DFT results

dimethylaminotrimethylsilane (DMATMS) inhibitor on uncovered Re(0001), 0.95 intact molecules per nm²
functional: rev-vdW-DF2
remark: the same calculation in r2SCAN+rVV10 missed its lab check
adsorption energy (negative if bound): -1.15 eV

InAl3P4 (P-43m), interstitial Li, an ordered alloy
functional: HSE06
remark: a lower state may be missing; this method missed its lab check
highest stable charge: 1 e
lowest stable charge: 0.00 e

a 2-atom Bi cluster on bare wurtzite ZnO(10-10), lowest form found, unreacted with the surface
functional: r2SCAN+rVV10
remark: this method missed its lab check
binding energy per atom against isolated adatoms (positive if bound): 0.64 eV
energy to detach one atom as an isolated adatom: 1.29 eV
binding energy per atom against free atoms (positive if bound): 2.21 eV

indium gallium oxide (amorphous, 2 In per 1 Ga), H atom (neighbours Ga at 1.53 Å (which has 3 O); nearest O at 2.59 and 2.63 Å) at interstitial H (charge -1; as H on metal; nearest metals Ga at 1.5 Å, In at 2.5 Å, Ga at 2.6 Å, Ga at 3.1 Å and In at 3.4 Å)
functional: LAK on r2SCAN geometries
remark: such values missed their lab check, which had only other elements; a learned potential made the glass; usually not the lowest form at this charge; includes a lasting rearrangement of the glass
quadrupole coupling C_Q of ²H: 0.087 MHz
field-gradient asymmetry η: 0.09

cubic Mg₃CdTe₄ (No. 215), lead dopant on a magnesium site (Pb(Mg)), chemically ordered alloy
functional: HSE06
distance from the Pb atom to its nearest neighbour, Te (charge +2): 2.86 Å
displacement of the Pb atom from the lattice site (charge +2): 0.01 Å

Si(100)-(2×1) with two H atoms per dimer, one at each end, O atom (in C5H7CuO2; bonded to C and Cu; one of 2 alike) of the adsorbed product of the step Si-H* + Cu(acac)2 → Si-Cu(acac)* + Hacac, adsorbed at an areal density of 0.85/nm²
functional: HSE06 ΔSCF on r2SCAN+rVV10 geometries
remark: its lab check passed, but had no case like this; the product may have lower forms
core-level O 1s binding energy (from the vacuum level of the adsorbate-free surface, calibrated to one measured line): 535.61 eV

an intermediate of the gas-phase ligand exchange VCl4 + Al(N(CH3)2)3 → V(N(CH3)2)Cl3 + Al(N(CH3)2)2Cl, doublet, with both the old and the new bonds, off the path
functional: PW6B95-D3(BJ)//ωB97X-D3(BJ)
remark: not checked against measurements
enthalpy at 298 K relative to the separated reactants: -142.6 kJ/mol

tetragonal dititanium nitride (Ti₂N) (No. 136), rhenium diffusing by the vacancy mechanism, substitutional on the Ti site, paired with V_Ti
functional: optB86b-vdW on r2SCAN geometries
remark: the same calculation in r2SCAN missed its lab check
activation energy of diffusion at a fixed vacancy concentration: 3.15 eV